Computed values

K(110)/rock salt-structured TiN(001) interface; r2SCAN+rVV10; work of separation: 0.42 J/m²; work of adhesion (at most twice the metal's surface energy): 0.26 J/m²; contact angle: 0 degrees; spacing: 3.01 Å
trigonal SnSe2(0001)/cubic MgSe(100) heterojunction; r2SCAN+rVV10 with HSE06 band edges; valence offset (film less substrate): -0.84 eV; conduction offset (film less substrate): -2.11 eV
Ti2Ga on F-terminated diamond(111); r2SCAN; interface energy: -3.68 J/m²
film of face-centered cubic Pt(111) on cubic KBr(100); r2SCAN+rVV10 (remark: this method failed a lab check: work of separation); work of separation: 0.59 J/m²